Calculated properties

* iridium monosilicide (IrSi) in Pnma, aluminum diffusion by exchange with a vacancy, substitutional on the Si site, paired with a Si vacancy, b < a < c setting: optB86b-vdW on r2SCAN geometries (remark: the same calculation in r2SCAN missed its lab check) activation energy for diffusion with a frozen-in vacancy concentration 1.02 eV
* w-Al0.86B0.14N(0001) parallel-plate capacitor (MoSi2(110) plates, shorted, V = 0), 8 cation planes thick, ordered alloy with zigzag chains of the rarer cation, tetragonal MoSi2 strained to fit the film, abrupt single-domain model, at the interface that the polarization points toward: r2SCAN+rVV10 (remark: not checked against measurements; an electrode reconstructed) number of contacts per unit area between film Al and electrode Mo atoms 10.8 per nm², min. contact length (film Al to electrode Mo) 2.62 Å, interatomic distance averaged over Al(film)···Mo(electrode) contacts 2.89 Å
* three-Ga-backed As dangling-bond trap near the HfO2-on-GaAs(110) interface, 1.2 Å into the GaAs from interface 2, the lower (110) face of GaAs against HfO2, total charge 0, reaction: As• + H2O → As-OH + H: HSE06 (remark: one path at one site in one model; the released atom ends up bonded, not free; an end point may not be fully relaxed; the end is hardly a minimum; the climb out of an intermediate well exceeds this barrier; more than one step, with one saddle converged; not checked against measurements) activation energy of the reverse reaction 0.01 eV
* monoclinic ZrO2 in P21/c, Hf on Zr's site next to N on O's site, charge -1, on the O site with 4 Zr at 2.15 to 2.27 Å: r2SCAN (remark: such values missed their lab check) O 1s BE shift vs. defect-free bulk in the initial-state approximation (single atom 3.2 Å from the defect centre, higher-valued of 2 environments at this distance) -0.20 eV, mean initial-state O 1s binding energy shift of 2 atoms at 3.5 Å from the defect centre, relative to the pristine crystal -0.20 eV, initial-state O 1s core-level binding energy shift relative to the pristine crystal for an atom 4.2 Å from the defect center -0.20 eV, initial-state O 1s core-level binding energy shift relative to the pristine crystal for an atom 4.3 Å from the defect center -0.26 eV, initial-state O 1s core-level binding energy shift relative to the pristine crystal for an atom 4.7 Å from the defect center -0.23 eV
* a-InGaZnO (In:Ga:Zn = 2:1:2), In atom (bonded to 6 O; to 5 O without the defect; 3.92 Å from the defect) at an O vacancy (charge 0; the missing O was bonded to 2 In and 1 Zn; nearest metals In at 1.9 Å, Zn at 2.3 Å, Zn at 2.6 Å, In at 2.7 Å and Zn at 3.2 Å): r2SCAN (remark: such values missed their lab check, which had only other elements; a learned potential made the glass; it may ionize in a larger cell) ¹¹⁵In quadrupole coupling C_Q (eQV_zz/h) 205 MHz, quadrupole asymmetry parameter η 0.54
* InGaZnO4 (R3m) with V on 11.1% of the Ga sites (1.4×10²¹ cm⁻³), crystal with Ga and Zn in separate layers, periodic array of neutral dopants, at the undoped r2SCAN lattice, site symmetry m, no spin-orbit coupling: HSE06 on r2SCAN geometries (remark: not checked against measurements; another form is close in energy, and other methods may prefer it) supercell magnetic moment per dopant atom 2 μ_B, on-site magnetic moment of vanadium 1.84 μ_B, magnetic moment on the atoms neighboring V 0.01 μ_B
* (2×1)-reconstructed Si0.5Ge0.5(100) with each dimer atom capped by a single H, Zn atom (in CH3Zn; bonded to C, and to Ge of the surface) of reacted ZnMe2 (split into CH3Zn (on Ge) and CH3 (on Si)), areal coverage of 0.82 per square nanometer: r2SCAN on r2SCAN+rVV10 geometries (remark: one random arrangement of the alloy; other products may be lower) Bader atomic charge q(Zn) in the electronic ground state 0.59 e, QTAIM charge of Zn in the presence of the core hole, including the hole's charge 0.96 e, Bader electrons gained by the adsorbate upon core-hole creation (overestimates the charge transfer) 0.51
* LiNbO3-type lithium tantalate, point defect Pt_{Ta}: G0W0@r2SCAN + r2SCAN relaxation energies (remark: spin-orbit coupling matters here, and is left out; less sure for a partly filled d or f shell; the host's gap is unsure; not converged with the cell's size; not checked against measurements) ε(0/-) − Ev 1.65 eV, ε(-/2-) − Ev 4.42 eV, ε(2-/3-) − Ev 4.77 eV
* gas-phase ligand exchange via proton transfer IrCl3 + HN(CH3)2 → Ir(N(CH3)2)Cl2 + HCl: transition-state theory with Eckart tunneling on PW6B95-D3(BJ)//ωB97X-D3(BJ) (remark: the same calculation in ωB97M-V missed its lab check on rates; needs a change of spin, so may be far slower; overstated, as the saddle lies below the reactants; the pair may be trapped as a complex; strong spin-orbit coupling is left out) log10 of the triplet-channel high-pressure limiting rate coefficient in cm³ molecule⁻¹ s⁻¹ at 100 °C -12.1, log10 of the triplet-channel high-pressure limiting rate coefficient in cm³ molecule⁻¹ s⁻¹ at 200 °C -12.6, log10 of the triplet-channel high-pressure limiting rate coefficient in cm³ molecule⁻¹ s⁻¹ at 300 °C -12.8, log10 of the triplet-channel high-pressure limiting rate coefficient in cm³ molecule⁻¹ s⁻¹ at 400 °C -13.0
* silicon carbodiimide nitride (Si2CN4) in Aea2, point defect Sc_{Si}, chemical potentials referenced to the elemental phases: r2SCAN with HSE06 band edges (remark: not converged with the cell's size; not checked against measurements) defect formation energy with EF halfway between the VBM and CBM -0.42 eV, ground-state defect charge for EF − EV = Eg/2 -1 e
* clean Pt(111) single-crystal surface, ordered monolayer of the carboxylic acid C12H25NO2 (R-COOH → RCOO* + ½ H2, R = 11-aminoundecyl): rev-vdW-DF2 (remark: this kind of calculation missed its lab check) coverage Γ of lowest E per molecule (tested at 3.75, 4.28 and 5) 3.75 molecules/nm²
* initially bare ZrN(100), after replacing 1.2 N per nm² by 2 O each, removal of one surface atom as NO(g), 0.84 nm² cell: r2SCAN+rVV10 (remark: not checked against measurements; an upper bound) minimum removal energy over the sites sampled, any ligands coming from the surface 8.77 eV